PBEsol on HSE06 geometries predicts that the (Cuᵢ + B_Si) complex in alpha-quartz O₂Si (charge -1, spin 1/2, about C2 symmetry, nucleus: O with 2 Si at 1.61 to 1.62 Å, 3.39 Å from the atom with the most spin, mean of 2 alike) (remark: this charge is never the stable one) has an a_iso(¹⁷O) of -7.34 MHz, an electron–nuclear dipolar coupling constant T for ¹⁷O (A∥ = A_iso + 2T) of -0.72 MHz, a ¹⁷O quadrupolar coupling constant C_Q of -5.20 MHz and a site spin magnetisation (Voronoi-cell integration) of 0.011 electrons.